How well do first-principles methods describe Sc3NiC4 (Immm)?

Band gap. Measurements give 0 eV (a metal, no gap). Calculations give 0.00 eV with HSE06 hybrid DFT, 0.00 eV with DFT (PBE), 0.00 eV with PW91, 0.00 eV with optB86b-vdW, 0.00 eV with r2SCAN+rVV10, 0.00 eV with BEEF-vdW, 0.00 eV with WC, 0.00 eV with LAK, 0.00 eV with DFT (PBEsol), 0.00 eV with r2SCAN meta-GGA, 0.00 eV with MS-B86bl and 0.00 eV with DFT-LDA.